[HSE06@PBE] Sr2SeSO2 [#160]: calculated band gap = 1.7 eV